Simulation summary

compound & system & theory & remark & electronic free energy relative to Ab Bc stacking with 3×10¹³ holes per cm² [meV per unit cell] & electronic free energy relative to Ab Bc stacking with 1×10¹³ holes per cm² [meV per unit cell] & electronic free energy relative to Ab Bc stacking with 0.3×10¹³ holes per cm² [meV per unit cell] & electronic free energy relative to Ab Bc stacking with no carriers [meV per unit cell] \\
\hline
parallel bilayer of BN midway between Ab Bc and Ab Ca stacking & sites lettered from the bottom, anions in capitals, doped by two symmetric gates, carriers at 300 K, atoms held fixed & rev-vdW-DF2 with spin-orbit coupling & not checked against measurements & 3.22 & 3.89 & 4.10 & 4.17 \\